First-principles data

r2SCAN+rVV10 run on PdAg2 [I4/mmm], (103) surface finished: electron work function = 4.74 eV
hybrid DFT (HSE06) run on CaLaMgTaO6 [Pc] finished: net magnetic moment μ = 0.00 Bohr magnetons per atom